Simulation summary

Crystal & Symmetry & Theory & Effective mass of electrons [m₀] & experiment \\
\hline
RbBa2SbO5 & Immm & DFT-r2SCAN & 0.48 & - \\
MgHgZn2S4 & I-42m & DFT-r2SCAN & 0.22 & - \\
Ag2OsBr6 & R-3 & r2SCAN+rVV10 & 4.40 & - \\
magnesium tetrachloroaluminate & C2/c & r2SCAN+rVV10 & 0.47 & - \\
Ba2VN3 & Cmcm & DFT-r2SCAN & 0.51 & - \\
Ca2CdNpO6 & R3 & DFT-r2SCAN & 5.10 & - \\
silver sulfide & Ama2 & DFT-r2SCAN & 0.46 & Ag2S (P21/c): electron mass = 0.2 m_e (300 K) \\
K2LaCeTe4 & P2/m & r2SCAN+rVV10 & 24.00 & - \\
Bi4As2S3 & P-3m1 & r2SCAN+rVV10 & 0.14 & - \\
Cu2ZnZrS4 & I-42m & DFT-r2SCAN & 1.10 & - \\
CrO2Cl2 & P2_1 & r2SCAN+rVV10 & 8.50 & - \\
Fe6O7F5 & C2 & r2SCAN+U & 1.60 & - \\